DFT results

When a Wulff-shaped particle of α-PbO2-type (Pbcn) GeO2 (with water at a chemical potential of -1.5 eV from a free molecule's energy at 0 K, from bulk and surface energies alone) is calculated with r2SCAN+rVV10 (remark: this method missed its lab check; rough under about 2 nm), the equivalent sphere diameter below which it is more stable than the rutile (P42/mnm) phase (at that phase's density) is 0.60 nm.